Calculated properties

| Compound | Symmetry | System | Functional | Result |
|---|---|---|---|---|
| hexagonal ordered W<sub>0.5</sub>Mo<sub>0.5</sub>O<sub>2</sub> | P-6m2, No. 187 | under biaxial strain of -2% in the (0001) plane | optB88-vdW | directional harmonic mean hole mass ⟨1/m<sub>h</sub>*⟩⁻¹ 0.523 m_e; strain energy per atom 20.05 meV atom⁻¹; average of the two in-plane principal stresses (tension taken as positive) -14.55 GPa |
| cubic silver niobium sulfide Ag<sub>3</sub>NbS<sub>4</sub> | P-43m, No. 215 | - | r²SCAN | Poisson's ratio from the Hill-averaged bulk and shear moduli 0.302; polycrystalline longitudinal elastic wave velocity v<sub>l</sub> 3.159 km s⁻¹; transverse sound velocity v<sub>t</sub> of the polycrystalline aggregate 1.683 km s⁻¹; Debye temperature derived from elastic moduli 185.2 K |